Calculated properties

Calculations on the Zr–vacancy complex ($\mathrm{Zr_{Al}}$–$\mathrm{V_{N}}$) in wurtzite aluminum nitride (P6$_3$mc, #186) (lowest-energy configuration for each charge state) with DD-r²SCAN (remark: not checked against measurements) yield a relaxation volume in charge state +1 with the Fermi level at the valence band maximum of 5.8 Å^3, a trace of the relaxation volume tensor for q = +1, E$_F$ at the CBM of 12.8 Å^3, a dE_f/dε_∥ ((001) biaxial strain, tension positive, charge state +1, E$_F$ = E$_{VBM}$) of -51 meV/%, a dE_f/dε for uniaxial stress ∥ [100] (ε > 0 in tension, q = +1, E$_F$ = E$_{VBM}$, min. over orientations) of -31 meV/% and an upper limit over orientations of the formation energy vs. tensile strain slope, uniaxial stress along [100], charge +1, Fermi energy at the valence band edge of 7 meV/%. Calculations on H in an interstitial position ($\mathrm{H_{i}}$) in zircon-type ZrSiO$_4$ (lowest-energy configuration for each charge state) with r2SCAN (remark: not checked against measurements) yield a relaxation volume in charge state -1 with the Fermi level at the valence band maximum of 2.9 Å^3, a trace of the relaxation volume tensor for q = -1, E$_F$ at the CBM of -1.6 Å^3, a dE_f/dε_∥ ((001) biaxial strain, tension positive, charge state -1, E$_F$ = E$_{VBM}$) of 25 meV/%, a dE_f/dε for uniaxial stress ∥ [100] (ε > 0 in tension, q = -1, E$_F$ = E$_{VBM}$, min. over orientations) of -10 meV/% and an upper limit over orientations of the formation energy vs. tensile strain slope, uniaxial stress along [100], charge -1, Fermi energy at the valence band edge of 33 meV/%. Calculations on Au on Ga's site in InGaZnO4 (P2/m) (with its cations ordered, in its lowest form at each charge) with HSE06 (remark: not checked against measurements) yield a relaxation volume in charge state +1 with the Fermi level at the valence band maximum of 9.6 Å^3 and a trace of the relaxation volume tensor for q = +1, E$_F$ at the CBM of 13.3 Å^3. With PBEsol, we obtain for a Rh-for-Ni substitution ($\mathrm{Rh_{Ni}}$) in B2 nickel monoaluminide (Pm$\bar{3}$m, #221) (remark: not checked against measurements) an Ω$_{rel}$ of 3.6 Å^3, a rate of change of formation energy with (001) in-plane biaxial tensile strain of -27 meV/% and a strain derivative of the defect formation energy under uniaxial tension along [100] of -8 meV/%. With r2SCAN, we obtain for a Pt interstitial ($\mathrm{Pt_{i}}$) in diplatinum silicide (Pt$_2$Si) (I4/mmm, #139) (in an interstitial hole (non-split), lowest formation energy among the sites found) an Ω$_{rel}$ (supercell size: 96 sites) of 14.5 Å^3 and a Bader charge on the interstitial Pt atom of -0.40 e. Calculations on F migration by the interstitial mechanism in TiSi (Pnma) (at the highest saddle for diffusion in three dimensions, F next to 1 Si and 2 Ti) with r2SCAN (remark: rough, from a coarse k-mesh) yield an Ω$_{rel}$ of 14.5 Å^3. Calculations on P in an interstitial position ($\mathrm{P_{i}}$) in zinc-blende Si$_{0.5}$Ge$_{0.5}$ (ordered phase of the alloy, lowest-energy point on the hopping path) with HSE06 (remark: a rival form or path lies close; not checked against measurements) yield a relaxation volume in charge state -1 with the Fermi level at the valence band maximum of 18.7 Å^3 and a trace of the relaxation volume tensor for q = -1, E$_F$ at the CBM of 21.5 Å^3. Calculations on off-center substitutional N at the Si site in pentamolybdenum trisilicide (Mo$_5$Si$_3$) (I4/mcm, #140) (Si (4a) site) with r2SCAN (remark: another form has nearly the same energy) yield an Ω$_{rel}$ (supercell size: 192 sites) of -2.0 Å^3, a nearest defect atom–Si distance of 1.75 Å, an off-centre displacement of the N defect atom from its site of 0.89 Å and a Bader net charge of the nitrogen atom forming the defect of -1.80 e. With PBEsol, we obtain for interstitial F in rutile GeO2 (P42/mnm) (in the lowest form on its migration path) (remark: a rival form or path lies close; not checked against measurements) a relaxation volume in charge state +1 with the Fermi level at the valence band maximum of 11.9 Å^3 and a trace of the relaxation volume tensor for q = +1, E$_F$ at the CBM of 20.2 Å^3. With r2SCAN, we obtain for an As substitutional ($\mathrm{As_{W}}$) in tungsten (W) (Im$\bar{3}$m, #229) an Ω$_{rel}$ (supercell size: 216 sites) of -1.3 Å^3, a nearest defect atom–W distance of 2.76 Å and a Bader net charge of the arsenic atom forming the defect of -0.71 e. With r2SCAN, we obtain for a Cl substitutional ($\mathrm{Cl_{Mo}}$) in molybdenum (Mo) (Im$\bar{3}$m, #229) an Ω$_{rel}$ (supercell size: 216 sites) of 0.8 Å^3, a nearest defect atom–Mo distance of 2.49 Å, an off-centre displacement of the Cl defect atom from its site of 0.47 Å and a Bader net charge of the chlorine atom forming the defect of -0.80 e. Calculations on As on Si's site next to interstitial Cl in diamond cubic Si (Fd-3m) (in its lowest form at each charge) with DD-r²SCAN yield a V$_{rel}$ (q = 0) of 21.5 Å^3, a biaxial strain coefficient of the defect formation energy ((001) plane, tensile positive), lowest value over all orientations, charge state 0 of -183 meV/%, a largest (most positive or least negative) strain derivative of the formation energy among defect orientations, (001) biaxial tension, q = 0 of -161 meV/%, a dE_f/dε for uniaxial stress ∥ [110] (ε > 0 in tension, q = 0, min. over orientations) of -189 meV/% and a dE_f/dε for uniaxial stress ∥ [110] (ε > 0 in tension, q = 0, max. over orientations) of 18 meV/%. Calculations on antisite Ti on the Al sublattice ($\mathrm{Ti_{Al}}$) in Al$_2$Ti (Cmmm, #65) (Wyckoff 4j Al site, lattice parameter a smaller than b) with r2SCAN yield an Ω$_{rel}$ (supercell size: 216 sites) of 3.8 Å^3, a nearest defect atom–Al distance of 2.73 Å and a Bader net charge of the titanium atom forming the defect of 0.65 e. With HSE06, we obtain for Na on Zn's site next to a vacancy of O in wurtzite ZnO (P63mc) (in its lowest form at each charge) (remark: not checked against measurements) a relaxation volume in charge state +1 with the Fermi level at the valence band maximum of 13.8 Å^3, a trace of the relaxation volume tensor for q = +1, E$_F$ at the CBM of 16.4 Å^3, a dE_f/dε_∥ ((001) biaxial strain, tension positive, charge state +1, E$_F$ = E$_{VBM}$) of -167 meV/%, a dE_f/dε for uniaxial stress ∥ [100] (ε > 0 in tension, q = +1, E$_F$ = E$_{VBM}$, min. over orientations) of -52 meV/% and an upper limit over orientations of the formation energy vs. tensile strain slope, uniaxial stress along [100], charge +1, Fermi energy at the valence band edge of -44 meV/%. With RPBE, we obtain for a P substitutional ($\mathrm{P_{Ti}}$) in alpha-titanium (remark: the same calculation in PBEsol missed its lab check) an Ω$_{rel}$ of -10.1 Å^3, a rate of change of formation energy with (001) in-plane biaxial tensile strain of 79 meV/% and a strain derivative of the defect formation energy under uniaxial tension along [100] of 24 meV/%. With r2SCAN, we obtain for a S-for-Al substitution ($\mathrm{S_{Al}}$) in B2 ruthenium aluminide (remark: not checked against measurements) an Ω$_{rel}$ of -2.2 Å^3, a rate of change of formation energy with (001) in-plane biaxial tensile strain of 33 meV/% and a strain derivative of the defect formation energy under uniaxial tension along [100] of 11 meV/%.